Simulation summary

When the transition state of the gas-phase protolysis Pt(MeCp)(CH3)3 + CH3SH → Pt(CH3S)(CH3)3 + MeCpH (singlet path; MeCpH: 1-methylcyclopentadiene) is calculated with ωB97X-D3(BJ), the interatomic distance R(Pt-C) of the cleaving bond is 2.45 Å, the Mayer bond order of the scissile platinum–carbon bond is 0.64, the interatomic distance R(H-S) of the cleaving bond is 1.67 Å, the Mayer bond order of the scissile hydrogen–sulfur bond is 0.46, the forming Pt–S bond length is 2.39 Å and the BO_Mayer(Pt–S) of the forming bond is 0.61.
When the gas-phase protolysis Pt(MeCp)(CH3)2Cl + HCl → Pt(MeCp)(CH3)Cl2 + CH4 is calculated with ωB97X-D3(BJ), the first reactant's reacting Pt–C bond length is 2.05 Å, the MBO(Pt–C) for the reacting bond in the first reactant is 0.92, the Hirshfeld charge of Pt in the first reactant is 0.49 e, the length of the reacting H–Cl bond in the second reactant is 1.28 Å and the H–Cl Mayer bond order in the second reactant (reacting bond) is 0.99.
When the exit-channel complex of the gas-phase Pt(CH$_{2}$CHCH$_{2}$)$_{2}$ + Si$_{2}$H$_{6}$ → PtH(CH$_{2}$CHCH$_{2}$) + CH$_{2}$CHCH$_{2}$SiH$_{2}$SiH$_{3}$ ligand exchange (singlet) is calculated with ωB97X-D3(BJ), the Pt–C separation for the bond that undergoes scission in the reaction is 3.48 Å, the Mayer bond index of the Pt-C bond that the reaction cleaves is 0.00, the Si–H separation for the bond that undergoes scission in the reaction is 1.97 Å, the Mayer bond index of the Si-H bond that the reaction cleaves is 0.27, the r_Pt–H (bond formed during the reaction) is 1.61 Å and the Mayer bond order for the platinum–hydrogen bond established in the course of the reaction is 0.63.
When the transition state of the gas-phase ligand exchange PtH(CH3)(cod) + AlH3 → PtH2(cod) + AlH2(CH3) (singlet path, step 1 of 2; cod: 1,5-cyclooctadiene) is calculated with ωB97X-D3(BJ), the Pt–C separation for the bond that undergoes scission in the reaction is 2.11 Å, the Mayer bond index of the Pt-C bond that the reaction cleaves is 0.76, the Al–H separation for the bond that undergoes scission in the reaction is 1.63 Å, the Mayer bond index of the Al-H bond that the reaction cleaves is 0.76, the r_Pt–H (bond formed during the reaction) is 2.45 Å and the Mayer bond order for the platinum–hydrogen bond established in the course of the reaction is 0.14.